Calculated properties

## Ru (space group P6_3/mmc), Cr substituting for Ru at the (10-11) coherent twin boundary
RPBE on r2SCAN geometries results
remark: not checked against measurements; this method finds another magnetic state
segregation energy E_seg at the fault-plane site with the smaller atomic volume, negative if segregation is favourable: -0.239 eV

## amorphous InGaZnO4 of low density (4.75 g/cm³), O atom (of a hydroxyl; neighbours Zn at 2.00 Å (which has 4 O), Zn at 2.01 Å (4 O), Zn at 2.06 Å (4 O); H at 0.998 Å; 1.0 Å from the defect) at interstitial H (charge -1; as a hydroxyl; nearest metals Zn at 2.4 Å, Zn at 2.4 Å, Zn at 2.5 Å, Zn at 2.5 Å and Ga at 2.6 Å)
HSE06 ΔSCF on r2SCAN geometries results
remark: a learned potential made the glass; it may ionize in a larger cell; metals trap two of the electrons, and in HSE06 such forms are almost never as stable as charge +1; without the cell's charged background, about 0.2 eV higher per unit of positive charge
XPS chemical shift ΔEb of the O 1s level relative to its mean in the defect-free film: 0.98 eV

## amorphous 2:1:2 indium-gallium-zinc oxide, Zn atom (bonded to 4 O; 3.51 Å from the defect) at an O vacancy holding one H (charge +1; as H on metal; the missing O was bonded to 1 In, 1 Ga and 1 Zn; nearest metals Ga at 1.6 Å, Zn at 2.0 Å, In at 2.4 Å, Zn at 3.5 Å and Zn at 3.7 Å)
r²SCAN results
remark: not checked against measurements; a learned potential made the glass; without the cell's charged background, about 0.2 eV higher per unit of positive charge; with the core hole its sign may differ
initial-state chemical shift of the Zn 1s binding energy from its mean in the defect-free film: 0.42 eV
ΔEB(Zn 1s, initial state) with respect to the same site in the defect-free cell: 0.38 eV

## amorphous CaMgSi2O6 with one added K atom, EF at midgap
PBEsol on r2SCAN geometries results
remark: not checked against measurements; a learned potential made the glass
ground-state charge state: 1 e

## surface reaction CH3CNHCH3* → CH3CNHCH2* + H* on the Ni-terminated δ-Ni2Si(100) surface (axes b < a < c)
r2SCAN+rVV10//rev-vdW-DF2 results
remark: not checked against measurements
reaction energy E_rxn, non-interacting separate adsorbates: 0.15 eV

## gas-phase reaction [PbCl2]2 → 2 PbCl2
ωB97M-V//PBE0-D3(BJ) results
remark: not checked against measurements
enthalpy of dissociation at 298 K: 128.8 kJ mol⁻¹
Gibbs energy change on reaction at 298 K and 1 bar: 78 kJ mol⁻¹
Gibbs energy change on reaction at 500 K and 1 bar: 41 kJ mol⁻¹
Gibbs energy change on reaction at 700 K and 1 bar: 4 kJ mol⁻¹

## reaction Mo((CH3)3CN)2(N(CH3)2)2(g) + Si2Cl6(g) + 4 H2(g) → MoSi2(s) + 2 CH3C(CH2)CH3(g) + 2 CH3NCH2(g) + 6 HCl(g) + 2 NH3(g)
r2SCAN+rVV10//rev-vdW-DF2 results
remark: this method missed its lab check, putting depositions too far uphill
ΔE_rxn (electronic): 5.46 eV
Gibbs free energy change at 200 °C for gaseous reactants and products each at 1 bar: 0.76 eV
Gibbs free energy change at 300 °C for gaseous reactants and products each at 1 bar: -0.19 eV
Gibbs free energy change at 400 °C for gaseous reactants and products each at 1 bar: -1.12 eV

## unstrained Si0.5Ge0.5(001) with an overlayer of SiO2, Ge dangling bond (backed by two Si and one Ge) (charge 0; spin moment 1 μB; 1.4 Å into the Si0.5Ge0.5 from the interface; nearest its centre are Ge at 0.0 Å, Si at 2.4 Å and Si at 2.4 Å) in a stack
PBEsol on HSE06 geometries results
remark: atoms' shifts narrowly missed their lab check; one small model of the interface; the alloy is an ordered stand-in
defect-induced initial-state O 1s CLS of a single atom at 3.4 Å from the centre of the defect: 0.00 eV
defect-induced initial-state Si 2p CLS of a single atom at 3.5 Å from the centre of the defect: 0.06 eV
defect-induced initial-state O 1s CLS of a single atom at 3.7 Å from the centre of the defect: 0.00 eV
defect-induced initial-state Si 2p CLS of a single atom at 3.7 Å from the centre of the defect: 0.00 eV
mean defect-induced chemical shift of the silicon 2p binding energy (initial state, 2 atoms at 3.9 Å from the defect centre): 0.01 eV
mean defect-induced chemical shift of the germanium 2p binding energy (initial state, 2 atoms at 4.0 Å from the defect centre): 0.01 eV

## h-BN, Pd_B center, chemical potentials referenced to the elemental phases
r2SCAN+rVV10 with HSE06 band edges results
remark: not converged with the cell's size; not checked against measurements
formation energy with the Fermi level at midgap: 8.67 eV
stable charge state q at midgap EF: 0.00 e

## gaseous SH(NEtMe), name: (ethylmethylamido)hydridosulfur
ωB97M-V without VV10//ωB97X-D3(BJ) results
μ_tot: 1.69 D

## amorphous Ga-Zn oxide (Ga:Zn = 1:1), Ga atom (neighbours O at 1.81, 1.83, 1.85 and 1.86 Å; nearest metal Zn at 3.05 Å; 4.11 Å from the defect) at an O vacancy (charge +1; the missing O was bonded to 2 Ga and 1 Zn; nearest metals Ga at 1.9 Å, Zn at 2.2 Å, Ga at 2.9 Å, Ga at 3.0 Å and Ga at 3.6 Å)
r²SCAN results
remark: a learned potential made the glass; this form is never the stable one in HSE06
s contribution to the local spin moment in the PAW sphere: -0.001 electrons
atomic p spin population (PAW sphere): -0.002 electrons
d contribution to the atomic spin moment inside the PAW sphere: 0.001 electrons

## H adsorbed on clean Ge(100)-p(2×2) with tilted dimers, 9.4 atoms/nm², 1.28 nm² supercell
HSE06//r2SCAN+rVV10 results
remark: a rebuilt layer, which a real surface needn't reach; r2SCAN+rVV10 missed its lab check on level shifts
E_VBM − E_vac of the slab: -5.10 eV
lowest unoccupied state of the slab, referenced to the vacuum level: -3.16 eV

## an O vacancy holding two H in amorphous In-Zn oxide (In:Zn = 1:2), Fermi level at the conduction band minimum, against ½O2 and ½H2
DD-PBE0 results
remark: a learned potential made the glass; not checked against measurements
site-to-site variation (standard deviation) of ΔHf for the defect with charge +2: 0.29 eV
site-to-site variation (standard deviation) of ΔHf for the defect with charge 0: 0.57 eV

## the gas-phase reaction Ga(acac) + H2O → Ga(OH) + Hacac, acac: acetylacetonato
r2SCAN-D4//PBE0-D3(BJ) results
remark: not checked against measurements
reaction enthalpy ΔHr at T = 298 K: 52.5 kJ mol⁻¹

## process Re(O)H(g) + e⁻ → ReH(g) + O⁺(g) + 2e⁻
PBE0-D3(BJ)//ωB97X-D3(BJ) results
remark: not checked against measurements; includes a large, rough spin-orbit shift; a ground state's spin is unsure
0 K thermochemical threshold energy: 20.15 eV

## the aqueous cleavage of the Si-O bond of Si(OSiH3)2(OH)-OSiH3 (a cluster model of SiO2) by HO2⁻ (keeping its O-O bond), 3 further explicit waters, etchant at 1 mol/L, associative path
r2SCAN-D4/SMD//B3LYP-D4 results
remark: this method missed its lab check
Gibbs free energy of activation ΔG‡ at 25 °C for the greatest climb from the reactants or any previously reached minimum: 63.0 kJ mol⁻¹
base-10 logarithm of the per-bond Eyring rate in s⁻¹ at 25 °C and an etchant concentration of 1 mol L⁻¹: 1.7

## solid Ge2H6S (SMILES [GeH3][S][GeH3]), molecular crystal, space group Pbcn, 8 formula units per primitive cell, hypothetical packing copied from the Si analogue
r2SCAN+rVV10//rev-vdW-DF2 results
remark: the same calculation in rev-vdW-DF2 missed its lab check on differences between like compounds
E_sub (no ZPE or thermal corrections): 59.3 kJ mol⁻¹
molar sublimation enthalpy Δ_subH_m(298 K): 54.1 kJ mol⁻¹

## a free-standing (100) film of 4 cation layers cut from non-polar orthorhombic (Pbcn) HfO2, indexed on a 4.9 × 5.7 × 5.2 Å cell, bare
r2SCAN+rVV10 results
remark: not checked against measurements
⟨M–O⟩ bond length of 2-coordinated surface O atoms: 1.96 Å
average Bader charge on surface O atoms bonded to 2 cations: -1.22 e
⟨M–O⟩ bond length of 3-coordinated surface O atoms: 2.07 Å
average Bader charge on surface O atoms bonded to 3 cations: -1.30 e

## a-Al2O3 (7.2 OH/nm²), WCl5 adsorbed on a full inhibitor layer of acetylacetone (enol) (bound by Hacac + OH* → C5H7O2* + H2O; 3.6 per nm²), surface cell area 1.11 nm²
rev-vdW-DF2//r2SCAN+rVV10 results
remark: not checked against measurements; one patch of a glass that a learned potential made; the slab has a lower form
molecular E_ads, negative for exothermic adsorption: -0.67 eV

## As3≡Ga• dangling bond near the Al2O3/In0.5Ga0.5As(110) interface, 1.1 Å into the In0.5Ga0.5As from interface 1, the upper (110) face of In0.5Ga0.5As against Al2O3, Fermi level at the VBM of In0.5Ga0.5As, against H2 molecules
HSE06 results
remark: one site in one model; a charge may be bound only by the small cell; not checked against measurements
ΔEf (q = -1) from the H-terminated site: 1.49 eV

## gaseous TiClBr2, name: dibromochlorotitanium
ωB97M-V//ωB97X-D3(BJ) results
remark: not checked against measurements; unsure, as CCSD(T) disagrees
adiabatic ionization potential: 9.02 eV

## gas-phase diatomic HBr dissociating to Br + H
B2GP-PLYP-D3(BJ)//ωB97X-D3(BJ) results
remark: not checked against measurements
bond strength (BDE, 0 K): 3.56 eV

## O vacancy in the vicinity of the a-InGaZn4O7/a-Al2O3 interface, 5.1 Å from interface 2 in a-Al2O3, coordinated by 3 Al
TASK results
remark: one site in one model; shallow levels aren't counted; a lower structure may be missing
q for E_VBM ≤ EF ≤ E_CBM in a-InGaZn4O7: 2 e

## gas-phase negative ion formation via e⁻ + TeO2Cl → TeOCl + O⁻
CCSD(T)//ωB97X-D3(BJ) results
remark: not checked against measurements
0 K thermochemical threshold energy: 0.96 eV

## 2×1-reconstructed clean Si(001), reaction SiH4(g) → SiH3* + H* (dissociative adsorption; SiH3 goes to the P atom and H to the Si atom) at the two atoms of one dimer (bare Si and bare P), 2.36 nm² supercell
rev-vdW-DF2//r2SCAN+rVV10 results
remark: not checked against measurements
adsorption energy before reaction (negative if bound): -0.14 eV
product energy referenced to the separated reactants: -1.48 eV

## W5Si3 (space group I4/mcm), 0.2 atomic percent excess tungsten
PBEsol + dilute-defect thermodynamics results
remark: the same calculation in r2SCAN missed its lab check on diffusion in compounds; a lower path may exist
effective activation energy for diffusion along c via the Si antisite-vacancy pair at 300 °C (formation + migration): 6.29 eV
effective activation energy for diffusion along c via the W antisite-vacancy pair at 300 °C (formation + migration): 4.04 eV
Ea,eff for W_i-mediated diffusion along [001] at 300 °C (formation + migration): 7.23 eV

## Mo(110) (clean surface), reaction SiMe3(NHSiMe3) → C6H18NSi2* + H* (by C-H scission; SiMe3(NHSiMe3) = hexamethyldisilazane), 1.12 nm² surface unit cell, gas-phase pressure of 10 Pa
transition-state theory on optB88-vdW//r2SCAN+rVV10 results
remark: r2SCAN+rVV10 missed its lab check on sticking probabilities; with estimated vibrations
Arrhenius Ea of the reaction from the adsorbed state at 250 °C: 0.44 eV
log10 of the rate constant from the adsorbed state in s⁻¹ at 250 °C: 9.3
lg(k_rev/s⁻¹), T = 250 °C: -1.1
log10 of the reaction probability per impingement at T = 250 °C: -1.5

## gaseous GaMe(NMe2), name: (dimethylamido)(methyl)gallium
binary-encounter-Bethe (BEB) theory on Hartree-Fock orbitals with an ωB97M-V threshold results
remark: not checked against measurements
ionization rate constant Kiz for Maxwellian electrons at Te = 2 eV: 6.9e-16 m³/s
ionization rate constant Kiz for Maxwellian electrons at Te = 3 eV: 4e-15 m³/s
ionization rate constant Kiz for Maxwellian electrons at Te = 5 eV: 2.1e-14 m³/s
ionization rate constant Kiz for Maxwellian electrons at Te = 10 eV: 1e-13 m³/s

## sinoite (Si2N2O), Zn_Si center, total magnetic moment 3 μB for q = +1 and 2 μB for q = 0, metastable configuration at q = 0
DD-r2SCAN results
remark: the spin is unsure; such values missed their lab check
photoluminescence linewidth at 0 K for recombination of a conduction-band electron with the defect in charge state +1: 0.65 eV

## Si, Sb_Si center, chemical potentials referenced to the elemental phases
r2SCAN with HSE06 band edges results
remark: not checked against measurements
formation energy with the Fermi level at midgap: 0.68 eV
stable charge state q at midgap EF: 1 e

## initially bare Ir(111), after adsorbing 11.8 Cl per nm², 0.76 nm² cell
r2SCAN+rVV10 results
remark: a rebuilt layer, which a real surface needn't reach; from a provisional projection
mean ICOHP per Cl-Ir bond, added Cl with 1 Ir neighbors: -3.47 eV
average Cl–Ir ICOBI of added Cl atoms coordinated to 1 Ir: 0.54

## beta-Ga2O3, Zn_Ga center, charge 0, spin 1/2, on the Ga site with 4 O at a mean 1.84 Å, about Cs symmetry, nucleus: Ga with 6 O at 1.94 to 2.09 Å, 3.71 Å from the atom with the most spin
r2SCAN on HSE06 geometries results
CQ(⁶⁹Ga): 13.0 MHz
site spin magnetisation (Voronoi-cell integration): 0.000 electrons